DFT results

Si, gold-hydrogen pair (Au_Si–H_i), -1 charge state, slightly distorted from Cs to C1 symmetry; PBEsol at r²SCAN's lattice; bond length r(H–Au) at the defect centre (64-site cell, one-point Brillouin-zone sampling) 1.647 Å